Calculated properties

The (121) surface of V5GaC2 [Immm] was studied in DFT (r2SCAN), where its surface formation energy equals 2.67 J/m².